Computed values

## aqueous cleavage of the Si-O bond of SiF2-O in the ring SiF2O(SiH2O)4 (a cluster model of SiO2) by water (helped by H3PO4), 3 additional explicit water molecules, 1 M etchant, associative mechanism
PBE0-D3(BJ)/SMD//B3LYP-D4 results
remark: this method missed its lab check
complexation free energy at 25 °C (reactant complex minus separated reactants): 23.5 kJ mol⁻¹
relative Gibbs energy of TS1 (Si-O bond forming and H transfer, 25 °C, separated reactants taken as zero): 49.6 kJ mol⁻¹
G_rel of the 1st intermediate (adduct, T = 25 °C, referenced to separated reactants): 44.3 kJ mol⁻¹
free energy of intermediate 2 (an adduct) with respect to the isolated reactants at 25 °C: 42.0 kJ mol⁻¹
ΔG‡ for Si-O bond cleavage via TS3 measured from the separated reactants at 25 °C: 57.6 kJ mol⁻¹
Gibbs free energy of the product complex relative to the separated reactants at 25 °C: 15.8 kJ mol⁻¹

## aqueous oxidation of the Si-Si bond of SiH2(SiH3)-SiH3 (a cluster model of silicon) by H2O2 with H3O⁺, 3 extra explicit H2O, preassociated etchant at 1 mol/L, concerted oxidation
r²SCAN-D4/SMD//B3LYP-D4 results
remark: this method missed its lab check
complexation free energy at 25 °C (reactant complex minus separated reactants): 26.0 kJ mol⁻¹
Gibbs energy of the transition state relative to the separated reactants (2 Si-O bonds form, Si-Si breaks, O-O breaks and 2 H transfers, 25 °C): 80.7 kJ/mol
Gibbs free energy of the product complex relative to the separated reactants at 25 °C: -460.1 kJ mol⁻¹

## aqueous cleavage of the Si-N bond of Si(OSi(OH)3)(OH)2-NHSiH3 (a cluster model of nitride with silica on it) by water (helped by H3PO4), 3 additional explicit water molecules, 1 M etchant, associative mechanism
ωB97M-V/C-PCM//B3LYP-D4 results
remark: this method missed its lab check
complexation free energy at 25 °C (reactant complex minus separated reactants): 14.0 kJ mol⁻¹
Gibbs free energy change at 25 °C from the separated reactants to transition state 1 (Si-O bond-forming step): 37.7 kJ mol⁻¹
ΔGIM relative to the sum of the isolated reactants (adduct intermediate, T = 25 °C): 22.4 kJ mol⁻¹
ΔG(TS2, Si–N cleavage + H transfer) vs. separated reactants at 25 °C: 33.9 kJ mol⁻¹
Gibbs free energy of the product complex relative to the separated reactants at 25 °C: -42.1 kJ mol⁻¹

## aqueous-phase Si–O bond scission in the SiO₂ cluster model Si(OH)₃-OSi(OH)₃ by HF in the presence of acetic acid, microsolvated by 3 additional H2O, c(preassociated etchant) = 1 mol/L, associative path
PBE0-D3(BJ)/SMD//B3LYP-D4 results
remark: this method missed its lab check
complexation free energy at 25 °C (reactant complex minus separated reactants): 0.3 kJ mol⁻¹
Gibbs free energy change at 25 °C from the separated reactants to transition state 1 (Si-F bond-forming step): 48.6 kJ mol⁻¹
G_rel of the 1st intermediate (adduct, T = 25 °C, referenced to separated reactants): 25.4 kJ mol⁻¹
Gibbs energy ΔG of transition state 2 (transfer of hydrogen) relative to the infinitely separated reactants at 25 °C: 34.6 kJ mol⁻¹
free energy of intermediate 2 (an adduct) with respect to the isolated reactants at 25 °C: 31.0 kJ mol⁻¹
ΔG‡ for Si-O bond cleavage via TS3 measured from the separated reactants at 25 °C: 40.6 kJ mol⁻¹

## aqueous cleavage of the As-O bond of As(OH)2-OAs(OH)2 (a cluster model of the native oxide of a III-V compound of As) by HF with H3O⁺, explicit solvation by 3 extra waters, 1 molar etchant in preassociated form, direct channel, not via an adduct
ωB97M-V/C-PCM//B3LYP-D4 results
remark: this method missed its lab check
complexation free energy at 25 °C (reactant complex minus separated reactants): 24.4 kJ mol⁻¹
Gibbs energy of activation Δ‡G with respect to the separate reactants (As-F forms as As-O breaks, transfer of 2 H, T = 25 °C): 57.6 kJ mol⁻¹
Gibbs free energy of the product complex relative to the separated reactants at 25 °C: 2.2 kJ mol⁻¹

## the aqueous cleavage of the Si-C bond of Si(OH)3-C≡CH (a cluster model of a low-k film, as made or after a plasma) by F⁻, 3 further explicit waters, etchant at 1 mol/L, associative path
r²SCAN-D4/SMD//B3LYP-D4 results
remark: this method missed its lab check
complexation free energy at 25 °C (reactant complex minus separated reactants): -0.1 kJ mol⁻¹
Gibbs free energy change at 25 °C from the separated reactants to transition state 1 (Si-F bond-forming step): 27.1 kJ mol⁻¹
G_rel of the 1st intermediate (adduct, T = 25 °C, referenced to separated reactants): 14.2 kJ mol⁻¹
Gibbs energy of the second transition state relative to the separated reactants (Si-C breaks, 25 °C): 47.1 kJ/mol
ΔG of the second intermediate vs. separated reactants (bond broken, new group bound to the center, 25 °C): 14.3 kJ mol⁻¹
Gibbs free energy of TS3 (2 H transfers) relative to the separated reactants at 25 °C: 20.0 kJ mol⁻¹

## the aqueous cleavage of the Si-N bond of Si(NH2)2(OH)-NHSiH3 (a cluster model of silicon nitride) by water (helped by H2PO4⁻), 3 further explicit waters, etchant at 1 mol/L, associative path
LC-ωPBE-D3(BJ)/SMD//B3LYP-D4 results
remark: this method missed its lab check
complexation free energy at 25 °C (reactant complex minus separated reactants): 0.9 kJ mol⁻¹
Gibbs free energy change at 25 °C from the separated reactants to transition state 1 (Si-O bond-forming step): 20.9 kJ mol⁻¹
G_rel of the 1st intermediate (adduct, T = 25 °C, referenced to separated reactants): -36.8 kJ mol⁻¹
Gibbs free energy change from the isolated reactants to the second transition state (involving 2 H transfers) at 25 °C: -4.7 kJ mol⁻¹
free energy of intermediate 2 (an adduct) with respect to the isolated reactants at 25 °C: -45.0 kJ mol⁻¹
Gibbs free energy of TS3 (Si-O bond formation) relative to the separated reactants at 25 °C: -4.8 kJ mol⁻¹

## cleavage of the Ge–Si bond by aqueous HF₂⁻ in the Ge(SiH₃)₃-SiH₃ cluster model of SiGe, direct mechanism with no adduct intermediate, 3 additional explicit waters, etchant concentration 1 mol/L
PBE0-D3(BJ)/SMD//B3LYP-D4 results
remark: this method missed its lab check
complexation free energy at 25 °C (reactant complex minus separated reactants): 32.1 kJ mol⁻¹
Gibbs energy of the transition state relative to the separated reactants (Si-F forms, Ge-F forms, Ge-Si breaks and H transfer, 25 °C): 187.3 kJ/mol
Gibbs free energy of the product complex relative to the separated reactants at 25 °C: 67.4 kJ mol⁻¹

## aqueous-phase Si–N bond cleavage by H2O in the silicon nitride model cluster Si(NH₂)₂F-NHSiH₃, +4 explicit H2O, pure H2O, associative
ωB97M-V/C-PCM//B3LYP-D4 results
remark: this method missed its lab check
complexation free energy at 25 °C (reactant complex minus separated reactants): 21.8 kJ mol⁻¹
Gibbs free energy change at 25 °C from the separated reactants to transition state 1 (Si-O bond-forming step): 48.4 kJ mol⁻¹
G_rel of the 1st intermediate (adduct, T = 25 °C, referenced to separated reactants): 39.6 kJ mol⁻¹
free energy of intermediate 2 (an adduct) with respect to the isolated reactants at 25 °C: 63.2 kJ mol⁻¹
relative Gibbs energy of intermediate 3 (adduct, 25 °C, separated reactants = 0): -15.1 kJ mol⁻¹
G(TS4) − G(separated reactants) for H transfer at 25 °C: 41.2 kJ mol⁻¹

## oxidation of the Ge–H bond in the germanium cluster model GeH(GeH₃)₂-H by HO₂⁻ in water, etchant conc. 1 M, single-step oxidation, 2 added explicit H₂O
LC-ωPBE-D3(BJ)/SMD//B3LYP-D4 results
remark: this method missed its lab check
complexation free energy at 25 °C (reactant complex minus separated reactants): 28.1 kJ mol⁻¹
Gibbs energy at 25 °C of the activated complex (forming Ge···O and H···O, breaking Ge···H and O···O) minus that of the isolated reactants: 165.1 kJ mol⁻¹
Gibbs free energy of the product complex relative to the separated reactants at 25 °C: -333.1 kJ mol⁻¹

## H₃PO₄-mediated Si–N bond cleavage in the SiH(OH)₂-NHSiH₃ cluster model of SiN_x in water, 3 additional explicit water molecules, 1 M etchant, associative mechanism
ωB97M-V/SMD//B3LYP-D4 results
remark: this method missed its lab check
complexation free energy at 25 °C (reactant complex minus separated reactants): 30.4 kJ mol⁻¹
relative Gibbs energy of TS1 (Si-O bond forming and H transfer, 25 °C, separated reactants taken as zero): 42.7 kJ mol⁻¹
ΔGIM relative to the sum of the isolated reactants (adduct intermediate, T = 25 °C): 1.3 kJ mol⁻¹
ΔG of TS2 vs. separated reactants (Si–N cleavage, 25 °C): 9.8 kJ mol⁻¹
Gibbs free energy of the product complex relative to the separated reactants at 25 °C: -37.1 kJ mol⁻¹

## aqueous cleavage of the B-O bond of [B(OH)3-OSiH3]⁻ (a cluster model of borosilicate glass) by acid hydrolysis with H3O⁺, explicit solvation by 3 extra waters, 1 molar etchant, dissociative channel
ωB97M-V/C-PCM//B3LYP-D4 results
remark: this method missed its lab check
complexation free energy at 25 °C (reactant complex minus separated reactants): -47.0 kJ mol⁻¹
Gibbs energy of the first transition state relative to the separated reactants (B-O breaks, 25 °C): -26.9 kJ/mol
Gibbs free energy of the intermediate (bond cleaved, nothing in its place) relative to the separated reactants at 25 °C: -62.3 kJ mol⁻¹
Gibbs free energy of TS2 (B–O bond formation) relative to the separated reactants at 25 °C: -28.1 kJ mol⁻¹
Gibbs free energy of the product complex relative to the separated reactants at 25 °C: -26.1 kJ mol⁻¹

## reaction Si(OH)₃-OGa(OH)₂(H₂O) + H2O assisted by H₃PO₄ (aqueous Si–O cleavage, Ga silicate cluster model), 3 additional explicit water molecules, 1 M etchant, associative mechanism
ωB97M-V/C-PCM//B3LYP-D4 results
remark: this method missed its lab check; includes the metal's uptake of water; the metal may hold too few waters; forms with a further bridge, which can be much lower, were left out
complexation free energy at 25 °C (reactant complex minus separated reactants): -14.8 kJ mol⁻¹
G_rel of the 1st intermediate (adduct, T = 25 °C, referenced to separated reactants): 49.8 kJ mol⁻¹
Gibbs free energy change from the isolated reactants to the second transition state (involving 2 H transfers) at 25 °C: 46.8 kJ mol⁻¹
free energy of intermediate 2 (an adduct) with respect to the isolated reactants at 25 °C: 49.1 kJ mol⁻¹
Gibbs free energy of TS3 (2 H transfers) relative to the separated reactants at 25 °C: 52.8 kJ mol⁻¹
relative Gibbs energy of intermediate 3 (adduct, 25 °C, separated reactants = 0): 59.7 kJ mol⁻¹

## aqueous cleavage of the Si-C bond of SiF-CH2 at a corner of the cage Si4(CH2)6, whose other corners bear H (a cluster model of SiC) by acid hydrolysis with H3O⁺, direct mechanism with no adduct intermediate, 3 additional explicit waters, etchant concentration 1 mol/L
ωB97M-V/C-PCM//B3LYP-D4 results
remark: this method missed its lab check; probably too high, as the hydronium must stay beside the bond
complexation free energy at 25 °C (reactant complex minus separated reactants): 47.3 kJ mol⁻¹
Gibbs energy of the transition state relative to the separated reactants (Si-O forms, Si-C breaks and 4 H transfers, 25 °C): 177.3 kJ/mol
Gibbs free energy of the product complex relative to the separated reactants at 25 °C: -22.5 kJ mol⁻¹

## aqueous Si-Ge scission with HF as the etching species (SiF₃-GeH₃ cluster for SiGe), 3 additional explicit water molecules, 1 M etchant, associative mechanism
DLPNO-CCSD(T)/CBS//B3LYP-D4 plus ωB97M-V/SMD solvation results
remark: this method missed its lab check
complexation free energy at 25 °C (reactant complex minus separated reactants): 36.5 kJ mol⁻¹
G_rel of the 1st TS (Si–F formation with 2-fold H transfer, 25 °C, separated reactants as reference): 46.9 kJ mol⁻¹
G_rel of the 1st intermediate (adduct, T = 25 °C, referenced to separated reactants): 15.5 kJ mol⁻¹
ΔG of TS2 vs. separated reactants (Si–Ge cleavage, 25 °C): 93.4 kJ mol⁻¹
ΔG of the second intermediate vs. separated reactants (bond broken, new group bound to the center, 25 °C): 70.6 kJ mol⁻¹
free energy of TS3 with respect to the isolated reactants at 25 °C for Si–O bond formation with 2 hydrogen transfers: 80.4 kJ mol⁻¹

## aqueous reaction Si(NH₂)₃-NHSiH₃ + F⁻ + NH₄⁺ (Si–N cleavage, silicon nitride cluster model), microsolvated by 3 additional H2O, c(preassociated etchant) = 1 mol/L, associative path
LC-ωPBE-D3(BJ)/SMD//B3LYP-D4 results
remark: this method missed its lab check
complexation free energy at 25 °C (reactant complex minus separated reactants): 24.4 kJ mol⁻¹
Gibbs free energy change at 25 °C from the separated reactants to transition state 1 (Si-F bond-forming step): 58.7 kJ mol⁻¹
G_rel of the 1st intermediate (adduct, T = 25 °C, referenced to separated reactants): 42.0 kJ mol⁻¹
Gibbs energy ΔG of transition state 2 (transfer of hydrogen) relative to the infinitely separated reactants at 25 °C: 46.8 kJ mol⁻¹
free energy of intermediate 2 (an adduct) with respect to the isolated reactants at 25 °C: 25.2 kJ mol⁻¹
Gibbs free energy of the product complex relative to the separated reactants at 25 °C: -38.9 kJ mol⁻¹